First-principles data

Q: What does an optimally tuned hybrid (PBE-based, with a spin-orbit correction) give for triclinic BGGS (BaGa2GeS6) (P1)?
A: The calculated smallest vertical gap minus fundamental gap at the optimally tuned hybrid level is 0.06 eV.

Q: What does an optimally tuned hybrid (PBE-based) give for monoclinic C2H2N6 (P21/c)?
A: The calculated smallest vertical gap minus fundamental gap at the optimally tuned hybrid level is 0.00 eV, the tuned amount of Fock exchange in the short range is 47.4 % and the quadratic spread of the Wannier function used to tune the functional is 4.87 Å².

Task: estimate the an optimally tuned hybrid (PBE-based) result for Na2BeB2O5 (C2/c).
Answer: calculated smallest vertical gap minus fundamental gap at the optimally tuned hybrid level 0.06 eV, tuned amount of Fock exchange in the short range 38.0 % and quadratic spread of the Wannier function used to tune the functional 0.90 Å²

Q: What does an optimally tuned hybrid (PBE-based, with a spin-orbit correction) give for tetragonal Ga2Sr3O6 (I4/mmm)?
A: The calculated smallest vertical gap minus fundamental gap at the optimally tuned hybrid level is 0.68 eV.

Task: estimate the an optimally tuned hybrid (PBE-based, with a spin-orbit correction) result for wurtz-stannite copper zinc silicon sulfide.
Answer: calculated smallest vertical gap minus fundamental gap at the optimally tuned hybrid level 0.00 eV

Task: estimate the an optimally tuned hybrid (PBE-based, with a spin-orbit correction) result for Ag2GaAlSe4 (I-4).
Answer: calculated smallest vertical gap minus fundamental gap at the optimally tuned hybrid level 0.00 eV

Task: estimate the an optimally tuned hybrid (PBE-based, with a spin-orbit correction) result for tetragonal SnBeAg2Te4 (I-4).
Answer: calculated smallest vertical gap minus fundamental gap at the optimally tuned hybrid level 0.08 eV

Q: What does an optimally tuned hybrid (PBE-based, with a spin-orbit correction) give for triclinic W2CuBiO8 (P-1)?
A: The calculated smallest vertical gap minus fundamental gap at the optimally tuned hybrid level is 0.00 eV.

Task: estimate the an optimally tuned hybrid (PBE-based) result for orthorhombic AgNd2KS4 (Cmcm) (remark: 4f levels left out).
Answer: calculated smallest vertical gap minus fundamental gap at the optimally tuned hybrid level 0.14 eV, tuned amount of Fock exchange in the short range 32.6 % and quadratic spread of the Wannier function used to tune the functional 2.31 Å²

Q: What does an optimally tuned hybrid (PBE-based, with a spin-orbit correction) give for tetragonal Hf3Ba4O10 (I4/mmm)?
A: The calculated smallest vertical gap minus fundamental gap at the optimally tuned hybrid level is 0.04 eV.

Task: estimate the an optimally tuned hybrid (PBE-based, with a spin-orbit correction) result for monoclinic strontium gallate (SrGa2O4) (P21/c).
Answer: calculated smallest vertical gap minus fundamental gap at the optimally tuned hybrid level 0.00 eV

Q: What does an optimally tuned hybrid (PBE-based, with a spin-orbit correction) give for orthorhombic lithium indium selenide (LiInSe2) (Pna21)?
A: The calculated smallest vertical gap minus fundamental gap at the optimally tuned hybrid level is 0.00 eV.

Q: What does an optimally tuned hybrid (PBE-based, with a spin-orbit correction) give for orthorhombic cadmium metastannate?
A: The calculated smallest vertical gap minus fundamental gap at the optimally tuned hybrid level is 0.00 eV.

Task: estimate the an optimally tuned hybrid (PBE-based, with a spin-orbit correction) result for thortveitite-type scandium pyrogermanate (C2/m).
Answer: calculated smallest vertical gap minus fundamental gap at the optimally tuned hybrid level 0.02 eV

Task: estimate the an optimally tuned hybrid (PBE-based, with a spin-orbit correction) result for rhombohedral Ga3O3N (R-3m).
Answer: calculated smallest vertical gap minus fundamental gap at the optimally tuned hybrid level 0.00 eV

Task: estimate the an optimally tuned hybrid (PBE-based, with a spin-orbit correction) result for hexagonal tungsten dinitride (WN2) (P6422).
Answer: calculated smallest vertical gap minus fundamental gap at the optimally tuned hybrid level 0.09 eV